(100) face of bare copper, ordered monolayer of the phosphonic acid C6H7O3P (R-PO(OH)2 → RPO3H* + ½ H2, R = phenyl), areal density 4.51 nm⁻², 2-molecule supercell by r2SCAN+rVV10 on rev-vdW-DF2 geometries (remark: this kind of calculation missed its lab check; such changes were mostly too negative) → change in work function on coating -1.81 eV
(110) face of bare tungsten, ordered monolayer of the carboxylic acid C12H24O2 (R-COOH → RCOO* + ½ H2, R = undecyl), areal density 3.54 nm⁻², 1-molecule supercell by optB88-vdW on rev-vdW-DF2 geometries (remark: this kind of calculation missed its lab check; such changes were mostly too negative; noisy by about 0.05 eV; a carboxylate has bent over, and binds through its carbon too) → change in work function on coating -0.99 eV
(0001) face of bare ruthenium, ordered monolayer of the phosphonic acid C11H26NO3P (R-PO(OH)2 → RPO3H* + ½ H2, R = 11-aminoundecyl), areal density 4.54 nm⁻², 2-molecule supercell by r2SCAN+rVV10 on rev-vdW-DF2 geometries (remark: this kind of calculation missed its lab check; such changes were mostly too negative) → change in work function on coating -2.96 eV
adsorbate-free anatase TiO2(101), ordered monolayer of the carboxylic acid C11H5F17O2 (R-COOH → RCOO* + H*, R = 1H,1H,2H,2H-perfluorodecyl, H* on a surface anion), areal density 2.07 nm⁻², 2-molecule supercell by r2SCAN+rVV10 on rev-vdW-DF2 geometries (remark: this kind of calculation missed its lab check; such changes were mostly too negative) → change in work function on coating (the step in the vacuum level, with no band bending) -0.45 eV
bare Cu2O(111), ordered monolayer of C6H6O (R-OH → RO* + H*, R = phenyl, H* on a surface anion), 3.23 molecules per nm², 1 per cell by r2SCAN+rVV10 on rev-vdW-DF2 geometries (remark: this kind of calculation missed its lab check; such changes were mostly too negative; a non-stoichiometric surface may be more stable; includes a rearrangement of the surface) → change in work function on coating (the step in the vacuum level, with no band bending) -0.17 eV
bare monoclinic HfO2(-111), ordered monolayer of the thiol C4H10S (R-SH → RS* + H*, R = butyl, H* on a surface anion), 2.29 molecules per nm², 1 per cell by BEEF-vdW on rev-vdW-DF2 geometries (remark: this kind of calculation missed its lab check; such changes were mostly too negative) → change in work function on coating (the step in the vacuum level, with no band bending) -0.71 eV
clean monoclinic WO3(001), ordered monolayer of the carboxylic acid C12H24O3 (R-COOH → RCOO* + H*, R = 11-hydroxyundecyl, H* on a surface anion), areal density 3.69 nm⁻², 2-molecule supercell by optB88-vdW on rev-vdW-DF2 geometries (remark: this kind of calculation missed its lab check; such changes were mostly too negative; protons moved, so the layer isn't quite the equation's product) → change in work function on coating (the step in the vacuum level, with no band bending) -1.72 eV
α-cristobalite SiO2(101) with 4.9 single silanols per nm², ordered monolayer of the silanetriol C11H27NO3Si (O-H* + R-Si(OH)3 → O-Si(OH)2R* + H2O, R = 11-aminoundecyl), 4.9 molecules per nm², 2 per cell by rev-vdW-DF2 (remark: this kind of calculation missed its lab check; such changes were mostly too negative; the silanes aren't cross-linked) → change in work function on coating (the step in the vacuum level, with no band bending) -0.54 eV